Calculated properties

crystal; case; theory; remark; result
non-crystalline TiO2 with 4.1 surface OH groups per square nanometer; "reaction O-H* + MoCl5 → O-MoCl4* + HCl at a full inhibitor layer of butanethiol (bound by BuSH + OH* → C4H9S* + H2O; 2.7 per nm²), 1.46 nm² supercell"; r²SCAN+rVV10; "not checked against measurements; one patch of a glass that a learned potential made; other bonds change too"; overall reaction energy, separated reactants to separated products 0.01 eV
Ti(0001) + 0.8 F nm⁻² (terrace); etch step *Ti + *F → TiF(g) (the Ti is an adatom, and takes F from the terrace), 1.19 nm² surface cell; RPBE//r²SCAN+rVV10; "not checked against measurements; its electronic state is in doubt; r2SCAN+rVV10's magnetism here may be an artefact; the open-shell product is less sure"; "reaction energy to the separated products 3.91 eV; desorption energy of the gaseous reaction product 3.65 eV"
otherwise H-terminated 4H-SiC(11-20); "reaction SiH3* → SiH2* + H* (decomposition of an adsorbed fragment; the group's H moves to a surface C atom that is bonded to its site) at two bonded surface atoms (Si-SiH3 and bare C), 1.07 nm² surface cell"; RPBE//r²SCAN+rVV10; not checked against measurements; energy change of the reaction -0.51 eV
Mo(110) (clean surface); "reaction Mo(CO)6 → Mo(CO)5* + CO* at a full inhibitor layer of trimethoxy(propyl)silane (bound by Si(nPr)(OMe)3 → SiC5H13O2* + CH2O* + ½ H2; 2.0 per nm²), less one molecule per cell,, 1.54 nm² supercell"; r²SCAN+rVV10; "not checked against measurements; the inhibitors move aside, over an unknown barrier"; reaction energy before product desorption, relative to the separated reactants -6.06 eV
W(110) + 8.0 F nm⁻² (terrace); etch step *WO2F + *F → WO2F2(g) (the W is an adatom, and takes F from the terrace), 1.13 nm² surface cell; RPBE//r²SCAN+rVV10; not checked against measurements; "reaction energy to the separated products 1.73 eV; ΔE_rxn (to adsorbed products) 0.18 eV; desorption energy of the gaseous reaction product 1.55 eV"
elementary step CF2C(O)O* + * → CFC(O)O* + F* on Ir(111); -; RPBE//rev-vdW-DF2; not checked against measurements; ΔE of reaction with adsorbates at infinite separation -0.25 eV
non-crystalline Al2O3 with 7.2 surface OH groups per square nanometer; reaction WCl5 → WCl4* + Cl*, 1.11 nm² supercell; r²SCAN+rVV10; "not checked against measurements; one patch of a glass that a learned potential made; other bonds change too; the product is barely a minimum; the slab has a lower form"; reaction energy before product desorption, relative to the separated reactants -1.82 eV
reaction Ti(C6H6)2* → Ti(C6H6)* + C6H6* on Si-terminated C54-TiSi2(111) precovered with 17.6 Si per nm²; surface cell area 1.82 nm²; optB88-vdW//rev-vdW-DF2; "this method puts whole depositions too far uphill; the surface itself rearranges; the layer rearranges into a lower form than its reference; an adsorbed state may be short-lived; the layer is metastable"; ΔE of reaction with adsorbates at infinite separation -1.44 eV